barium iron fluoride (Ba2FeF6) (I4/mmm) by PBEsol → net magnetization 0.44 Bohr magnetons per atom
dipotassium oxide (P42/mnm) by DD-PBE0 → calculated min. direct gap 2.783 eV
Ta5Au intermetallic (C2/m) by PET-OMAD-S (machine-learned potential) → VRH shear modulus G 57.57 GPa, Hill-averaged Young's modulus 157.1 GPa, VRH Poisson's ratio 0.364, isotropic aggregate V_P 3.937 km/s, polycrystalline shear wave velocity 1.818 km/s, Debye temperature from elastic constants 234.8 K
barium lanthanum ruthenium oxide (Ba2LaRuO6) (R-3), under uniaxial strain of +1% in the [0001] direction by PBEsol → net magnetization 0.30 Bohr magnetons per atom
TeSO4 (C2/c), at 2 GPa by HSE06+D3 → calculated min. direct gap 4.013 eV, reciprocal of the direction-averaged inverse hole effective mass 2.231 m₀
tin telluride (SnTe3) (P4/nmm), initial symmetry P21/m by r²SCAN+rVV10 → formation energy per atom -0.09 eV per atom
HfSn4Se10 (P-3m1), -1% biaxial strain in the (0001) plane by r²SCAN+D3(BJ) → lattice parameter a 3.770 angstrom, lattice parameter c 31.37 angstrom, density 6.205 g/cm³, mean NN distance 2.691 angstrom, minimum first-shell distance around Hf 2.668 angstrom, distance from Hf to its farthest first-shell neighbor 2.668 angstrom
GaAl3SbAs3 (P3m1), (0001) plane strained biaxially by -1.2% by HSE06 → out-of-plane strain ε_⊥ for the (0001) orientation 0.463 %